Calculated properties

crystal & space group & system & functional & surface energy per unit area [J/m2] & experimental value \\
\hline
Co & P6/mmm & (0001) surface, 10.4 Å film & PET-OMat-S (machine-learned potential) & 2.26 & Co (Fm-3m): mean surface energy 2.282 J/m² (high temperature, near melting point) \\
MnRh2Al & Fm-3m & (110) surface, 4.2 Å film & DFT-r2SCAN & 2.13 & - \\